{"formula": "a-InGaZnO4 (cooling rate 3 K/ps)", "case": "Ga atom (bonded to 4 O; 2.95 Å from the defect) at an O vacancy holding two H (charge +2; as one H on metal and a hydroxyl; the missing O was bonded to 2 In and 1 Zn; nearest metals In at 2.1 Å, Zn at 2.1 Å, In at 2.2 Å, Ga at 2.9 Å and Zn at 3.4 Å)", "xc": "r2SCAN meta-GGA", "remark": "such values missed their lab check; a learned potential made the glass", "C_Q (e²qQ/h) of ⁷¹Ga [MHz]": 16.6, "EFG asymmetry parameter η": 0.54}